r²SCAN on HSE06 geometries gives Al_Si-B_C in 4H-CSi (4H polytype, charge -1, spin 1/2, on the hexagonal site of Si and the quasi-cubic site of C, about Cs symmetry, nucleus: Si with 3 C at 1.89 to 1.91 Å and 1 B at 1.91 Å, 1.91 Å from the atom with the most spin, mean of 2 alike) (remark: the isotropic part lacks core polarization) an isotropic ²⁹Si hyperfine coupling a of 17.9 MHz and an axial ²⁹Si hyperfine coupling b (A∥ = a + 2b) of -2.12 MHz.

DD-PBE0 on HSE06 geometries predicts that Al_Si-Zr_Si in α-quartz O2Si (P3221) (charge 0, spin 1/2, about C1 symmetry, nucleus: Si with 4 O at 1.60 to 1.62 Å, 3.46 Å from the atom with the most spin) (remark: HSE06, which gave the structure, may spread the hole too far; the isotropic part lacks core polarization) has an isotropic ²⁹Si hyperfine coupling a of 7.84 MHz and an axial ²⁹Si hyperfine coupling b (A∥ = a + 2b) of -0.58 MHz.

DD-PBE0 on HSE06 geometries gives Bi on Si's site next to Te on Si's site in diamond cubic Si (Fd-3m) (charge 0, spin 1/2, about C3v symmetry, nucleus: Si with 4 Si at 2.36 Å, 4.48 Å from the atom with the most spin, mean of 3 alike, the lower in isotropic coupling's size of 2 such) (remark: probably depends on the cell's size; the isotropic part lacks core polarization) an isotropic ²⁹Si hyperfine coupling a of -14.7 MHz and an axial ²⁹Si hyperfine coupling b (A∥ = a + 2b) of -0.10 MHz.

DD-PBE0 on HSE06 geometries gives C_N-Si_N in β-N4Si3 (charge -1, spin 1/2, on the N site with 3 Si at a mean 1.73 Å and the N site with 3 Si at a mean 1.73 Å, about C1 symmetry, nucleus: Si with 1 C at 1.95 Å and 3 Si at 2.11 to 2.19 Å, part of the defect, 2.11 Å from the atom with the most spin) (remark: this charge is never the stable one; the isotropic part lacks core polarization) an isotropic ²⁹Si hyperfine coupling a of -46.8 MHz and an axial ²⁹Si hyperfine coupling b (A∥ = a + 2b) of -8.84 MHz.

HSE06 gives Fe_Si in zinc-blende Si0.5Ge0.5 (F-43m) (an ordered alloy, charge 0, spin 2, about C3v symmetry, nucleus: Si with 4 Ge at 2.40 to 2.42 Å, 3.92 Å from the atom with the most spin, mean of 3 alike) (remark: the isotropic part lacks core polarization) an isotropic ²⁹Si hyperfine coupling a of -4.64 MHz and an axial ²⁹Si hyperfine coupling b (A∥ = a + 2b) of -0.66 MHz.